At the r2SCAN meta-GGA level, Mn2S4Zr (P4122) shows an electron effective mass of 0.42 electron masses.
According to r2SCAN+rVV10, BeS (beryllium monosulfide) (P-3m1) has an electron effective mass of 0.53 electron masses.
At the r2SCAN+U level, F7O5V4 (P1) shows an electron effective mass of 6.20 electron masses.
At the r2SCAN+rVV10 level, Ba2Se3 (Cmc21) shows an electron effective mass of 0.43 electron masses.
According to r2SCAN+U, MnO5Zn4 (Cm) has an electron effective mass of 0.23 electron masses.
According to r2SCAN+U, CrMnO12V4 (P1) has an electron effective mass of 13.00 electron masses.
At the r2SCAN+U level, Br2EuNiO2Sr (I4mm) shows an electron effective mass of 19.00 electron masses.
At the r2SCAN+U+rVV10 level, BF6InV (P1) shows an electron effective mass of 1.00 electron masses.
According to r2SCAN+U, Na2CdFeCl6 (P1) has an electron effective mass of 2.30 electron masses.
According to r2SCAN+rVV10, Zn(HSeO3)2·4H2O (C2/c) has an electron effective mass of 4.20 electron masses.
At the r2SCAN+rVV10 level, Br6CaKPr (P-31c) shows an electron effective mass of 4.50 electron masses.
At the r2SCAN+rVV10 level, (C6H10N2)Br2 (P-1) shows an electron effective mass of 2.60 electron masses.